DFT results

With r2SCAN, we obtain for ordered HfSe1.25Te0.75 (Cm, #8) (Cm-ordered, unlike-pair fraction 46%) (remark: doubtful: it includes the strain energy of another functional's geometry) a formation energy of -1.3 eV/atom.
Calculations on In3As2Sb (I-4m2) with PBE+D4 yield a formation energy of -0.1 eV/atom.
Calculations on Rb2WI6 (Fm-3m, #225) with PBEsol yield a formation energy of -0.9 eV/atom.
Calculations on chalcopyrite CuGaS2 with PET-MAD-S 1.6 (machine-learned potential) yield a formation energy of -0.7 eV/atom.
With MACE-MPA-0 (machine-learned potential), we obtain for EuSnN2 (P3m1, #156) a formation energy of -0.3 eV/atom.
In experiments on SnO2 (tetragonal, P42/mnm), the formation enthalpy is -2.006 eV/atom (298 K). With r2SCAN, we obtain for anatase-type SnO2 (I41/amd) a formation energy of -1.9 eV/atom.
Experimentally, TiC (Fm-3m) has a formation enthalpy of -184.5 kJ/mol (298 K). With PBE, we obtain for zinc blende TiC (F-43m, #216) a formation energy of -0.2 eV/atom.
With r2SCAN, we obtain for Ta2Zr4CN5 (P3m1, #156) a formation energy of -1.3 eV/atom.
Calculations on Al3In2As3Sb2 (Cm, #8) with PBEsol yield a formation energy of -0.2 eV/atom.
Calculations on Mg2AsBr (R3m, #160) with PET-OMat-S (machine-learned potential) yield a formation energy of -0.8 eV/atom.
With PET-OMat-S (machine-learned potential), we obtain for LaIrGe3 (I4mm, #107) a formation energy of -0.7 eV/atom.
With rev-vdW-DF2, we obtain for SnSi2CGe2 (P3m1) (remark: doubtful: it includes the strain energy of another functional's geometry) a formation energy of 0.6 eV/atom.
With MACE-MPA-0 (machine-learned potential), we obtain for CsCu3HfSe4 (P-43m, #215) a formation energy of -0.6 eV/atom.
Calculations on GeZrO3 (Amm2) with MACE-MPA-0 (machine-learned potential) yield a formation energy of -2.4 eV/atom.
With MACE-MPA-0 (machine-learned potential), we obtain for LaGdRu6Sn4 (P6/mmm, #191) a formation energy of -0.2 eV/atom.
Calculations on MoIrGe2 (P21) with r2SCAN yield a formation energy of -0.1 eV/atom.